First-principles data

compound, space group, system, theory, remark, highest zone-center phonon [cm⁻¹]
ZrHfSe4, P-3m1, sheared by +1.2% between the [1-100] and [11-20] axes, PBE+D3(BJ), without LO-TO splitting, 259
K2SbNbO6, Pmm2, -, MACE-MPA-0 (machine-learned potential), without LO-TO splitting, 748